{"compound": "polar orthorhombic hafnium(IV) oxide", "space_group": "Pca21", "system": "Mg_Hf–Mg_Hf pair, charge -1, spin 1/2, about C1 symmetry, nucleus: Hf with 7 O at 2.06 to 2.28 Å, 4.14 Å from the atom with the most spin", "method": "DD-PBE0 on HSE06 geometries", "remark": "this charge is never the stable one; the electron may be partly the host's own; the isotropic part lacks core polarization", "¹⁷⁷Hf Fermi contact hyperfine interaction [MHz]": 1.47, "¹⁷⁷Hf anisotropic hyperfine parameter b (A∥ = a + 2b) [MHz]": 0.46}